{"compound": "amorphous SiO2 with 4.1×10¹⁴ OH/cm²", "system": "reaction C2H2N3* + H* → triazole at a full inhibitor layer of 1,2,4-triazole (bound by triazole + OH* → C2H2N3* + H2O; 3.4 per nm²), 1.45 nm² cell", "method": "transition-state theory on ωB97M-V//r2SCAN+rVV10", "remark": "r2SCAN+rVV10 missed its lab check on layers' densities and losses; a lower path may exist; one patch of a glass that a learned potential made; the adsorbed product is no minimum; the loss may only thin the layer; the products lie above the transition state; the slab has a lower form", "log₁₀ of the net reaction rate per surface site (s⁻¹) at 150 °C, side reactions ignored": -5.9, "log₁₀ of the net reaction rate per surface site (s⁻¹) at 250 °C, side reactions ignored": -1.4, "log₁₀ of the net reaction rate per surface site (s⁻¹) at 350 °C, side reactions ignored": 1.6, "log₁₀ of the net reaction rate per surface site (s⁻¹) at 450 °C, side reactions ignored": 3.7}